tetragonal AgPt [P4/mmm, no. 123], 1 + 1 superlattice by r2SCAN → mass density 15.56 g/cm3, average distance from each atom to its closest neighbor 2.767 Å, lattice constant a 2.767 Å, c-axis length 4.222 Å, average distance from Ag to its 12 nearest neighbors 2.841 Å, average distance from Pt to its 12 nearest neighbors 2.841 Å
monoclinic Cd2S3SeZn2 [C2, no. 5] by HSE06 → mass density 4.721 g/cm3, average distance from each atom to its closest neighbor 2.418 Å, lattice constant a 12.66 Å, unit cell dimension b 5.739 Å, c-axis length 5.744 Å, β (conventional cell) 116.6 degrees
rhombohedral GeLa2O6Ti [R-3, no. 148] by HSE06 → mass density 6.119 g/cm3, average distance from each atom to its closest neighbor 2.072 Å, lattice constant a 5.851 Å, c-axis length 13.57 Å, average Ge-site bond length (6 nearest neighbors) 2.274 Å
monoclinic GeH3Rb [P21/m, no. 11] by HSE06 → mass density 2.748 g/cm3, average distance from each atom to its closest neighbor 1.890 Å, lattice constant a 5.007 Å, unit cell dimension b 5.659 Å, c-axis length 7.297 Å, β (conventional cell) 109.7 degrees